DFT results

We ran HSE06-D3//r2SCAN+rVV10 on SbI3 on α-cristobalite SiO2(101) with 4.9 single silanols per nm² (intact molecule, surface coverage 0.61 nm^-2) (remark: the same calculation in r2SCAN+rVV10 missed its lab check) and found that its energy of adsorption, negative when adsorption is favorable is -1.04 eV. When the gas-phase reaction Cu(NMe2) → CuH + MeN=CH2 is calculated with transition-state theory on ωB97M(2)//PBE0-D3(BJ) (remark: not checked against measurements), the log10 of the high-pressure-limit rate constant in s⁻¹ at 200 °C is -2.4, the log10 of the high-pressure-limit rate constant in s⁻¹ at 300 °C is 0.4 and the log10 of the high-pressure-limit rate constant in s⁻¹ at 400 °C is 2.4. We ran optB86b-vdW on bilayer 3R-MoSe2 with stacking sequence AbA-BcB from bottom to top (biaxial strain ε = +1%, site order: bottom to top, uppercase = anion) (remark: not checked against measurements) and found that its absolute VBM position (referenced to the vacuum above) is -5.280 eV and its E_CBM w.r.t. the vacuum above the top surface is -4.151 eV. We ran LAK on r2SCAN geometries on an O atom (bonded to 3 In and 1 Ga; 3.12 Å from the defect) at an O vacancy holding one H (charge -1; as H on metal; the missing O was bonded to 3 In and 1 Zn; nearest metals Ga at 1.7 Å, In at 1.7 Å, In at 2.5 Å, In at 2.9 Å and Zn at 3.2 Å) in amorphous In-Ga-Zn-O (In:Ga:Zn = 4:1:1) (remark: such values missed their lab check; a learned potential made the glass; metals trap two of the electrons, and in HSE06 such forms are almost never as stable as charge +1; the sign means little, as η is near 1) and found that its ¹⁷O QCC (C_Q) is -2.42 MHz. We ran r2SCAN+rVV10 on Sc-doped polar orthorhombic (Pca2_1) ZrO2 with Sc on 6.25% of cation sites, compensating vacancies on 1.56% and uncompensated vacancies on 1.56% of the O sites (all stresses relaxed to zero, one SQS model Zr30Sc2O62, homogeneous (not domain-wall) switching with polar and spacer layers swapped) and found that its mean anion displacement relative to the cations is 0.551 angstrom and its average dynamical charge per anion along the switching path is -2.10 e. We ran DFT-PBEsol on half-Heusler CuMgSn (remark: not checked against measurements) and found that its e-ph coupling constant is 0.260, its electron–phonon transport coupling parameter is 0.240 and its Allen-Dynes logarithmic average phonon frequency is 15.4 meV. When the gas-phase reaction Ni(CO)3(NCMe) → Ni(CO)3 + MeCN (NCMe: acetonitrile) is calculated with a collision-limit estimate on CCSD(T)//PBE0-D3(BJ) (remark: not checked against measurements), the maximum possible log10 k∞ at 200 °C, k∞ in s⁻¹ is 9.0, the maximum possible log10 k∞ at 300 °C, k∞ in s⁻¹ is 10.5 and the maximum possible log10 k∞ at 400 °C, k∞ in s⁻¹ is 11.5. When a selenium-for-nitrogen substitution in aluminum nitride (defect charge +1, conc. 1E20 cm-3, w/o free-carrier scattering, directional avg.) is calculated with HSE06 (partly with r2SCAN force constants) + T-matrix and Boltzmann transport (remark: the same calculation in r2SCAN missed its lab check on dopants that give free carriers), the lattice thermal conductivity κ_L at room temperature in the mass-only approximation for defect scattering is 160 W/m·K. We ran DFT-r2SCAN on an O atom (bonded to 2 In and 1 Zn; to 3 In without the defect; 2.83 Å from the defect) at an O vacancy holding two H (charge 0; as two H on metals; the missing O was bonded to 4 In; nearest metals In at 1.9 Å, In at 2.4 Å, In at 2.6 Å, In at 3.5 Å and In at 3.6 Å) in amorphous In-Ga-Zn-O (In:Ga:Zn = 2:1:1) (remark: such values missed their lab check; a learned potential made the glass; includes a lasting rearrangement of the glass) and found that its ¹⁷O QCC (C_Q) is 4.15 MHz and its η (EFG) is 0.80. When an O atom (bonded to 1 In, 1 Ga and 2 Zn; 2.95 Å from the defect) at an O vacancy holding two H (charge +2; as one H on metal and a hydroxyl; the missing O was bonded to 4 In; nearest metals In at 2.3 Å, In at 2.3 Å, In at 2.3 Å, In at 2.6 Å and Ga at 3.6 Å) in low-density amorphous structure of InGaZnO4 at 5.53 grams per cubic centimetre is calculated with HSE06 on r2SCAN geometries (remark: such values missed their lab check; a learned potential made the glass), the ¹⁷O QCC (C_Q) is 4.11 MHz. When the reaction Ru(dmbd)(CO)3 → C9H9O3Ru* + H* (by C-H scission; Ru(dmbd)(CO)3 = tricarbonyl(2,3-dimethylbutadiene)ruthenium) on amorphous WO3, OH coverage 4.1 nm⁻² (native WOx model) (slab cell with a surface area of 1.46 nm²) is calculated with rev-vdW-DF2//r2SCAN+rVV10 (remark: r2SCAN+rVV10 missed its lab check on barriers; one patch of a glass that a learned potential made), the E_TS − E_IS, with the adsorbed state as initial state (IS) is 1.99 eV and the E_TS relative to the separated reactants is 1.29 eV. We ran PBEsol on r2SCAN+rVV10 geometries on a free-standing (110) film of 10 cation layers cut from rock salt (Fm-3m) MgO (2×2 cell, with 7 H2O taken up on each face per 50 Å² cell) (remark: the same calculation in r2SCAN+rVV10 missed its lab check) and found that its γ_surf (mean of both faces, relative to the crystal and free H2O at 0 K) is -1.11 J m⁻² and its adsorption energy per H2O relative to the bare film (negative if favorable) is -1.538 eV. We ran optB88-vdW//rev-vdW-DF2 on splitting of chemisorbed CCHCHC into adsorbed CHCHC and adsorbed C on C54-TiSi2(111) terminated by Si (remark: not checked against measurements; the surface itself rearranges) and found that its reaction energy with each species adsorbed separately is -0.09 eV. We ran transition-state theory on rev-vdW-DF2//r2SCAN+rVV10 on Hf(NO3)4 adsorbed on a full inhibitor layer of (dimethylamino)trimethylsilane (bound by SiMe3(NMe2) → SiC5H14N* + ½ H2; 2.0 per nm²) on clean (110) surface of tungsten (1.48 nm² surface unit cell, gas-phase pressure of 10 Pa) (remark: not checked against measurements; the adsorbed precursor is ionized, so this holds only at about one per cell; with estimated vibrations) and found that its common logarithm of the fraction of sites occupied by the intact molecule at equilibrium at 250 °C, disregarding reactions is -4.5. We ran ωB97M-V/C-PCM//B3LYP-D4 on the aqueous-phase reaction between H3PO4 and SiH2(GeH3)2 forming P(O)(OH)2(OSiH2GeH3) and GeH4 (solutes in molecular (undissociated) form, 1 M in pure water, implicit solvation only) (remark: checked against only a few measurements) and found that its free-energy change ΔG from reactants to products at 25 °C is -57.3 kJ/mol. When SiH2Cl2* dissociation to SiHCl2* + H* on Ni-terminated δ-Ni2Si(100) (cell axes ordered b < a < c) is calculated with harmonic transition-state theory on r2SCAN+rVV10//rev-vdW-DF2 (remark: the same calculation in rev-vdW-DF2 missed its lab check on barriers; it probably has a faster way to split), the log₁₀ of the forward rate constant k_f (s⁻¹) at 200 °C is 12.3, the log₁₀ of the forward rate constant k_f (s⁻¹) at 300 °C is 12.4, the log₁₀ of the forward rate constant k_f (s⁻¹) at 400 °C is 12.5, the log10 of the site-normalized backward rate constant in s⁻¹ at unit coverages, 300 °C is 9.9 and the reactive sticking coefficient at 300 °C (log10) is 0.0. We ran DFT-r2SCAN on Ir_Ta substitutional defect in amorphous Ta75Si25 (avg. over sites) (remark: not checked against measurements; a learned potential made the glass) and found that its E_f of the substitutional defect relative to bulk Ir and bulk Ta is -1.19 eV. We ran PBEsol + Landauer transport on the fcc Cu/fcc Rh (111) interface (intermixed interface with ~50% of atoms randomly swapped between its two planes, lowest-energy of 3 small models, bottom crystal first, 13:12 matched surface cells, up to 1.1% strain, close-packed rows mutually rotated by 16°) (remark: the same calculation in r2SCAN missed its lab check on sharp joins of pure metals; the mixing is imposed, and needn't be stable) and found that its area-normalized resistance is 0.700 fΩ m², its mean electron reflection probability for incidence from the lower Cu is 34.5 %, its average electron reflection coefficient, incident from the top Rh is 67.4 % and its ballistic Landauer conductance per unit area is 0.7279 ×10¹⁵ S/m². When the reaction Ge (adatom) + Al (top layer) → Ge (top layer) + Al (adatom) (an adatom's exchange into the top layer) on clean AlN (10-10) facet (lateral cell area of 1.23 nm²) is calculated with ωB97M-V//r2SCAN+rVV10 (remark: not checked against measurements), the energy of the products relative to the reactants is 1.07 eV. When an iron-for-zinc substitution in zinc oxide (defect density 1e20 cm-3, +1 charge state, 5 unpaired spins, electron-phonon scattering not included) is calculated with r2SCAN + T-matrix and Boltzmann transport (remark: this method missed its lab check on dopants that give free carriers; the defect's scattering is probably a little low; leaves out scattering by the defect's spin or reorientation; the longest shear waves are probably too slow), the average phonon-defect scattering rate at 0.5 THz is 0.0038 ns⁻¹ and the average phonon-defect scattering rate at 1 THz is 0.057 ns⁻¹. We ran ωB97M-V//ωB97X-D3(BJ) on the electron-impact fragmentation of CrO2F2 gas into the cation CrOF2⁺ and the atomic anion O⁻ (remark: not checked against measurements; unsure, as CCSD(T) disagrees; the double hybrid and the other functionals disagree) and found that its minimum energy thermochemically required for the reaction at 0 K is 13.32 eV. We ran HISS on N_O in amorphous In-Zn oxide (In:Zn = 1:1) (E_F = E_C, with ½N2 and ½O2 as reference states) (remark: a learned potential made the glass; not checked against measurements, and a related check on crystals missed; a single hole may be bound too weakly) and found that its std. dev. of formation energy over sites, q = 0 is 0.29 eV. We ran CCSD(T)//ωB97X-D3(BJ) on the gas-phase dipolar dissociation e⁻ + TiF3(NH3) → TiF3⁻ + NH3⁺ + e⁻ (remark: not checked against measurements; spin-contaminated) and found that its minimum energy thermochemically required for the reaction at 0 K is 10.21 eV. When an isolated pair of neutral Mg and Lu atoms (lowest electronic state found, classical scattering by the repulsive part of the potential, by centre-of-mass energy) is calculated with scalar-relativistic r2SCAN (remark: not checked against measurements), the diffusion cross-section Q⁽¹⁾ at E = 100 eV is 3.82 Å², the diffusion cross-section Q⁽¹⁾ at E = 300 eV is 2.19 Å², the diffusion cross-section Q⁽¹⁾ at E = 1000 eV is 1.12 Å² and the diffusion cross-section Q⁽¹⁾ at E = 3000 eV is 0.561 Å².